- NaSrBiF6 (P-3): G0W0 with spin-orbit coupling computed E_gap 7.5 eV
- TlPb2Bi (P4/mmm): r²SCAN+rVV10 computed E_gap 0.0 eV